Computed values

Compound; Space group; System; Theory; Calculated occupied-unoccupied gap [eV]
ordered Ge0.6Si0.4; I4_1/amd; neutral vacant Ge site (next to 4 Ge), 30-atom simulation cell; GGA-PBEsol; 0.000